Computed values

| formula | symmetry | theory | remark | formation energy per atom [eV atom⁻¹] |
|---|---|---|---|---|
| TiPdAu2 | Pmmn | mBEEF | doubtful: it includes the strain energy of another functional's geometry | -0.58 |
| tetragonal Cs2MgCl4 | No. 139 | PET-OMAD-S (machine-learned potential) | - | -2.03 |
| orthorhombic LaTaTe4 | No. 36 | DFT-LDA | doubtful: it includes the strain energy of another functional's geometry | -0.60 |
| VMoSiGe | Pmm2 | r²SCAN | - | -0.13 |
| tetragonal Mg2CdZnO4 | No. 111 | GGA-PBEsol | - | -1.95 |
| orthorhombic Sc3Ir2Ag | No. 65 | vdW-DF-cx | doubtful: it includes the strain energy of another functional's geometry | -0.79 |
| tetragonal Y2LaNi | No. 99 | GGA-PBEsol | - | -0.09 |
| hexagonal HfZrGa | No. 194 | PET-OMat-S (machine-learned potential) | - | -0.38 |
| monoclinic Ba2Pd2Si3Ge3 | No. 5 | vdW-DF2 | - | -0.40 |
| monoclinic lutetium niobate | No. 12 | r2SCAN+D3(BJ)-ATM | doubtful: it includes the strain energy of another functional's geometry | -3.35 |
| monoclinic MoNbW2C2 | No. 6 | r²SCAN | - | -0.21 |
| orthorhombic Ca3YLu2Ir6 | No. 65 | DFT-LDA | doubtful: it includes the strain energy of another functional's geometry | -0.53 |
| rhombohedral CsLiH2 | No. 160 | PBEsol+D4 | - | -0.14 |
| KNa2CaH5 | Immm | r²SCAN | - | -0.33 |
| Pd2PtAu | P4/mmm | HSE | - | -0.05 |
| Li2BaSe2 | P-3m1 | PBEsol+D3(BJ) | - | -1.57 |